Calculated properties

When Mg2Pb (space group Fm-3m) (on the r2SCAN structure) is calculated with G0W0 and the Wannier-Mott model, for the lowest exciton, which may be dark or indirect (remark: estimated for the indirect exciton, with the direct one at 0.72 eV, and with the binding by the Wannier–Mott model), the calculated optical gap is 0.42 eV.
We ran r²SCAN with independent particles and G0W0's gap, where absorption reaches 1 per μm on chalcopyrite ZnSiAs2 (space group I-42d, tetragonal) (r2SCAN-optimized structure) and found that its calculated optical gap is 2.31 eV. In the lab, it shows a band gap of 1.74 eV.